According to r2SCAN meta-GGA, Ta₃W₁₂Mo (space group C2/m) has a density of states within about 0.4 eV of the Fermi level of 0.380 states/eV per atom. At the r2SCAN meta-GGA level, a neutral S vacancy defect (Vac(S)) in Hf₄ZnN₂S (space group P-6m2) (calculated in a cell of 32 atoms) shows a density of states within about 0.4 eV of the Fermi level of 0.321 states/eV per atom.